- clean (0001) surface of cobalt, surface Co atom (bonded to 9 Co, and to Cl of the adsorbate; 0.1 Å above the adsorbate-free surface's top heavy atom; one of 9 alike) beside reacted PCl3 (split into P (on Co) and 3 × Cl (on Co)), coverage 1.19 per nm²: PBEsol ΔSCF on r²SCAN+rVV10 geometries (remark: its lab check passed, but had no case like this; its calibration, in a metal, may not carry over; other products may be lower; about the mean of a spin-split line) Co 2p3/2 binding energy (referenced to the Fermi level, calibrated to one measured line) 778.15 eV